Calculated properties

We ran HSE06 on Y3PtGa3Si2 in P-62m, no. 189 and found that its theoretical band gap is 0.0 eV. We ran HSE06 on Li2InCl3 in Immm, no. 71 and found that its theoretical band gap is 3.7 eV. We ran HSE06 on CdInAlO4 in Imma, no. 74 (cell parameters taken from MgInAlO4) and found that its theoretical band gap is 3.5 eV. When Mo2RuIr5Al4 in I4/mmm, no. 139 (uniaxially strained by +1.6% along [100]) is calculated with HSE06, the theoretical band gap is 0.0 eV. When Ta4Nb3 in P6/mmm, no. 191 ((0001) biaxial strain, ε = -1.2%) is calculated with HSE06, the theoretical band gap is 0.0 eV. When lithium niobate-type MgTiO3 (uniaxially strained by +1% along [11-20]) is calculated with LDA+U, the theoretical band gap is 3.9 eV. Experimentally, unstrained MgTiO3 (geikielite, R-3) has a band gap of 3.7 eV. We ran GW (G0W0 from PBE) on InAl2P2As in I-4m2, no. 119 and found that its theoretical band gap is 2.1 eV. We ran HSE06 on SrPbSO6 in P312, no. 149 (cell parameters taken from SrGeSO6) and found that its theoretical band gap is 4.6 eV. When BaSc2ZnSe5 in I4/mcm, no. 140 is calculated with HISS, the theoretical band gap is 1.1 eV. We ran PBEsol on HgZn2S2Se in Imm2, no. 44 and found that its theoretical band gap is 0.5 eV. We ran PBEsol on Pb2ZnSe3 in Cc and found that its theoretical band gap is 0.4 eV. When In3BiSb4O12 in P1 is calculated with r²SCAN+D4, the theoretical band gap is 2.6 eV. We ran PBEsol on PbTiO3 in Imma, no. 74 and found that its theoretical band gap is 1.5 eV. When zinc-blende BeS in F-43m (-1% uniaxial strain along [001]) is calculated with PBEsol, the theoretical band gap is 2.8 eV. Experiment gives unstrained BeS (F-43m) a band gap of 5.5 eV. We ran r2SCAN on Au3NbSe2Te2 in Cmm2, no. 35 (cell parameters taken from Ag3NbSe2Te2) and found that its theoretical band gap is 0.8 eV. We ran PBEsol on La2Fe2Al2C in C2/m (+1.6% biaxial strain in the (001) plane, other dimensions held) and found that its theoretical band gap is 0.0 eV. When SrCa2PbTe4 in P2/m, no. 10 is calculated with HSE06, the theoretical band gap is 2.7 eV. We ran BEEF-vdW on InSi5 in P4/mmm, no. 123 (cell parameters taken from InAl5) and found that its theoretical band gap is 0.0 eV. When Sr2N2Cl in C2/c, no. 15 ((001) biaxial strain, ε = -3%) is calculated with HSE06, the theoretical band gap is 0.0 eV. We ran HSE06 on Mg2SnGeN4 in Pmn21 and found that its theoretical band gap is 2.7 eV. When In3Al4P4As3 in R3m (at 1 GPa) is calculated with DD-r²SCANH, the theoretical band gap is 1.8 eV. When Pt3SSe2Te3 in P3m1 (+1% uniaxial strain along [1-100]) is calculated with r²SCAN+rVV10, the theoretical band gap is 0.0 eV. We ran GW (G0W0 from HSE06) on CsNaPH in P3m1 (at 2 GPa) and found that its theoretical band gap is 3.1 eV. We ran LDA on GaO in Immm, no. 71 and found that its theoretical band gap is 1.7 eV.